Computed values

Compound & Space group & System & Theory & Remark & Result \\
\hline
AuAg$_{8}$ & I4/mmm & (1 1 0) facet, slab thickness = 18.2 Å & HSE06 hybrid DFT & - & average DOS within approximately ±0.2 eV of the Fermi level 0.218 states/eV per atom \\
Pt$_{2}$B & Fddd & (0 1 0) facet, slab thickness = 4.3 Å & MS1 & doubtful & average DOS within approximately ±0.2 eV of the Fermi level 0.673 states/eV per atom \\
MgScZnIn & F-43m & (1 1 0) facet, slab thickness = 12.0 Å & r2SCAN meta-GGA & doubtful & average DOS within approximately ±0.2 eV of the Fermi level 0.441 states/eV per atom \\
L12 TaRh3 & Pm-3m & (111) surface, 13.3 Å film & r2SCAN meta-GGA & - & average DOS within approximately ±0.2 eV of the Fermi level 0.757 states/eV per atom \\
V$_{3}$Ga$_{2}$ & P4/mbm & (1 0 0) facet, slab thickness = 9.8 Å & HSE06 hybrid DFT & - & average DOS within approximately ±0.2 eV of the Fermi level 0.509 states/eV per atom \\
Ir$_{4}$CoAl$_{5}$ & P4/mmm & (1 1 0) facet, slab thickness = 6.3 Å & GGA-PBEsol & - & average DOS within approximately ±0.2 eV of the Fermi level 0.582 states/eV per atom \\
Cu3Si & Pm-3m & - & HSE06 hybrid DFT & - & average DOS within approximately ±0.2 eV of the Fermi level 0.211 states/eV per atom; average Fermi velocity 13.13 10⁵ m/s \\
CrMoCN & P3m1 & (11-20) facet, slab thickness = 7.0 Å & GGA-PBEsol & - & average DOS within approximately ±0.2 eV of the Fermi level 0.540 states/eV per atom \\
BaCaZn & P4/nmm & - & DFT-LDA & - & average DOS within approximately ±0.2 eV of the Fermi level 0.796 states/eV per atom \\
SrNi$_{2}$Ga$_{2}$ & - & (001)-oriented slab, with a thickness of about 9 Å, orientation given in the ordered crystal's own axes & HSE06 hybrid DFT & - & average DOS within approximately ±0.2 eV of the Fermi level 0.405 states/eV per atom \\
PtPd$_{5}$Cu$_{6}$ & Cmmm & (0 1 0) facet, slab thickness = 6.3 Å & GGA-PBEsol & - & average DOS within approximately ±0.2 eV of the Fermi level 1.395 states/eV per atom \\
Nb8In & I4/mmm & - & HSEsol & - & average DOS within approximately ±0.2 eV of the Fermi level 0.809 states/eV per atom \\
Fe$_{8}$Co$_{2}$Si & C2/m & (1 0 0) facet, slab thickness = 13.7 Å & DFT-LDA & - & average DOS within approximately ±0.2 eV of the Fermi level 0.975 states/eV per atom; degree of spin polarisation around E$_{F}$ -32.70 %; maximum spin magnetic moment on a single atom 2.709 μ_B \\
PtCuAl & - & (110)-oriented slab, thickness ≈ 8 Å, Ni substituted for the outermost Cu & GGA-PBEsol & doubtful & average DOS within approximately ±0.2 eV of the Fermi level 0.612 states/eV per atom \\
LaRhAgGa$_{2}$ & P4/nmm & - & HSE06 hybrid DFT & - & average DOS within approximately ±0.2 eV of the Fermi level 0.433 states/eV per atom \\
ZrAg5 & C2/m & - & GGA-PBEsol & - & average DOS within approximately ±0.2 eV of the Fermi level 0.461 states/eV per atom; G$_{VRH}$ 38.28 GPa; polycrystalline Young's modulus (Hill) 103.8 GPa; Poisson's ratio ν$_{H}$ in the Hill approximation 0.355; polycrystalline longitudinal sound velocity 4.125 km/s; v$_{t}$ (polycrystal) 1.955 km/s \\
Sr2Mg6Sn3 & P-62m & (10-10) surface, 7.5 Å film & HSE06 hybrid DFT & doubtful & average DOS within approximately ±0.2 eV of the Fermi level 0.270 states/eV per atom \\
Ti$_{3}$Sb & Pm-3m & (1 1 1) facet, slab thickness = 9.5 Å & r2SCAN meta-GGA & - & average DOS within approximately ±0.2 eV of the Fermi level 1.153 states/eV per atom \\
Hf$_{2}$PSe$_{2}$ & R-3m & two-dimensional crystal, number of layers: 3 & rVV10 & - & average DOS within approximately ±0.2 eV of the Fermi level 0.323 states/eV per atom \\
ordered Sr$_{0.5}$Ca$_{0.5}$F & R-3m & (11-20) facet, slab thickness = 12.3 Å & DFT-LDA & - & average DOS within approximately ±0.2 eV of the Fermi level 0.282 states/eV per atom \\
RhCo & P-3m1 & (10-10) facet, slab thickness = 11.3 Å & HISS & - & average DOS within approximately ±0.2 eV of the Fermi level 0.243 states/eV per atom; degree of spin polarisation around E$_{F}$ -25.97 %; maximum spin magnetic moment on a single atom 2.363 μ_B \\
LaGa$_{4}$Al & Cmcm & (1 1 0) facet, slab thickness = 4.3 Å & DFT-LDA & - & average DOS within approximately ±0.2 eV of the Fermi level 0.500 states/eV per atom \\
YPt$_{2}$Sn & P6$_{3}$/mmc & - & HSE06 hybrid DFT & - & average DOS within approximately ±0.2 eV of the Fermi level 0.360 states/eV per atom \\
HfTi$_{4}$N$_{4}$ & I4/m & (0 0 1) facet, slab thickness = 4.2 Å & r2SCAN meta-GGA & doubtful & average DOS within approximately ±0.2 eV of the Fermi level 0.456 states/eV per atom \\